Calculated properties

## Ge, Si substitutional (SiGe), at the measured lattice, charge 0, atom: Ge with 1 Si at 2.41 Å and 3 Ge at 2.45 Å, 2.4 Å from the defect
HSE06 ΔSCF on r²SCAN geometries results
remark: such values missed their lab check; one k-point can split like atoms by about 0.3 eV
Ge 2p core-level binding energy shift from the defect-free crystal: 0.00 eV